Formula  Space group  Case  Theory  E_f [eV atom⁻¹]
Co-Pt-Cu compound CoPtCu  P3m1, No. 156  -  MACE-MPA-0 (machine-learned potential)  0.03
ordered TiCl1.5Br1.5  R3, No. 146  freestanding sheet, 1 layer thick  PBE+D3(BJ)  -1.50
tantalum rhodium telluride TaRhTe4  -  freestanding sheet  DFT (PBE)  -0.40
ordered AlP0.5Sb0.5  R3m, No. 160  -  DFT (PBEsol)  -0.26